Simulation summary

IrCo3 (P2/m, No. 10)
functional: r2SCAN
modulus of elasticity in shear: 79 GPa
elastic modulus (E): 213 GPa

P3N3F6 (Pnma, No. 62)
functional: r2SCAN+rVV10
modulus of elasticity in shear: 8 GPa
elastic modulus (E): 20 GPa

V5N6 (P6_3/mcm, No. 193)
functional: r2SCAN
modulus of elasticity in shear: 177 GPa
elastic modulus (E): 438 GPa

Mo2SrSi2C (P4/mmm, No. 123)
functional: r2SCAN
modulus of elasticity in shear: 106 GPa
elastic modulus (E): 257 GPa

LiMn2FeO6 (C2/m)
functional: r2SCAN+U
modulus of elasticity in shear: 44 GPa
elastic modulus (E): 110 GPa

ordered Hg0.5Cd0.5P2 (Pc, No. 7)
functional: r2SCAN+rVV10
modulus of elasticity in shear: 29 GPa
elastic modulus (E): 75 GPa

Ca3Pd4Pb13 (Pmma)
functional: r2SCAN
modulus of elasticity in shear: 15 GPa
elastic modulus (E): 41 GPa

Ti11NiO24 (Pmmm, No. 47)
functional: r2SCAN+U
modulus of elasticity in shear: 118 GPa
elastic modulus (E): 302 GPa

AlPtNb (Cmcm, No. 63)
functional: r2SCAN
modulus of elasticity in shear: 110 GPa
elastic modulus (E): 281 GPa

IrSr3O6 (Ia-3, No. 206)
functional: r2SCAN+rVV10
modulus of elasticity in shear: 40 GPa
elastic modulus (E): 105 GPa

Rb6K2Na3InAl4F24 (Cm)
functional: r2SCAN
modulus of elasticity in shear: 24 GPa
elastic modulus (E): 61 GPa

Ir9LaRb10O30 (R-3m, No. 166)
functional: r2SCAN
modulus of elasticity in shear: 15 GPa
elastic modulus (E): 41 GPa

RhScO3 (Ibca, No. 73)
functional: r2SCAN
modulus of elasticity in shear: 66 GPa
elastic modulus (E): 179 GPa

half-Heusler FeTaSb
functional: r2SCAN
modulus of elasticity in shear: 99 GPa
elastic modulus (E): 253 GPa

Ni7Fe2 (P-31m, No. 162)
functional: r2SCAN
modulus of elasticity in shear: 90 GPa
elastic modulus (E): 236 GPa

In13Bi2Se21 (P-3, No. 147)
functional: r2SCAN+rVV10
modulus of elasticity in shear: 22 GPa
elastic modulus (E): 56 GPa